Simulation summary

Compound	Space group	System	Functional	Result
Co2PtPdSi2	P4mm, #99	uniaxial strain ε = +2.25% along [110]	HSE06	calculated band gap E_g 0.00 eV
platinum diphosphide (PtP2)	C2/c, #15	-	PBEsol	Voigt–Reuss–Hill shear modulus 78.29 GPa; E_Hill 199.0 GPa; Hill-averaged Poisson ratio 0.271; longitudinal acoustic velocity (polycrystalline average) 5.370 km/s; shear sound speed (polycrystalline) 3.011 km/s; elastic-constant Debye temperature T_D 392.1 K
CsKPdSi2	P-6m2, #187	-	rev-vdW-DF2	electron effective mass m* 0.34 m_e
Ca2SiSe4	Ama2, #40	-	PBEsol	electron effective mass m* 0.48 m_e
Cu2AlGaS2Se2	C2	-	Hartree-Fock	V/N 23.1 Å^3/atom
NbTi2Se6	R-3, #148	-	r2SCAN+D3(BJ)	formation energy per atom -1.18 eV per atom
HfW4S10	C2/m, #12	-	WC	calculated band gap E_g 0.00 eV
Mg4Zn2GeO8	I4/mmm	-	r2SCAN	highest phonon frequency at q = 0 for the cell used in the calculation 622.3 cm⁻¹; energy of mixing ΔE_mix (reference states: Mg6GeO8 and Zn6GeO8, both in space group Fm-3m) -3.048 meV atom⁻¹